First-principles data

Calculations on orthorhombic KNa2PO4 (Pmn21) with r2SCAN+rVV10 yield a volume of 14.0 Å³/atom.

With r²SCAN, we obtain for orthorhombic SrPoO3 (Pnma) a density-of-states mass of the electrons of 0.42 mₑ, an electron mass in the lightest direction of 0.17 mₑ, an electron mass in the heaviest direction of 1.83 mₑ, an electrons' distance to the next band at their edge of 0.18 eV, a density-of-states mass of the holes of 0.14 mₑ and a hole mass in the lightest direction of 0.12 mₑ.

Calculations on KAlH2F2 (P4/mbm) with the Bethe-Salpeter equation (on r2SCAN's bands) yield a binding energy of the lowest singlet exciton by the Bethe-Salpeter equation of 1.040 eV and a height of the lowest singlet exciton above the lowest triplet of 484.7 meV.

Calculations on metacinnabar (mercury sulfide) with HSE06+D3 yield a formation energy of -0.24 eV/atom. Experimentally, HgS (F-43m) has a formation enthalpy of -54 kJ/mol (black, cubic, 298 K).

Calculations on zinc-blende InP (F-43m) with r²SCAN yield a density of 4.70 g/cm³, an energy above competing phases of -281 meV/atom and a cohesive energy of 3.27 eV/atom. Experiment gives it a density of 4.78 g/cm³ (zincblende) and a cohesive energy of 155 kcal/mol (four-coordinate structure).

With an optimally tuned hybrid with spin-orbit coupling, we obtain for tetragonal actinium oxyiodide (P4/nmm) a calculated band gap of 5.59 eV.

With r2SCAN+rVV10, we obtain for trigonal Zn3AsCl3 (P-3m1) a formation energy of -0.94 eV/atom.

With r2SCAN+rVV10, we obtain for NaBBr4 (P21/m) a volume of 28.5 Å³/atom.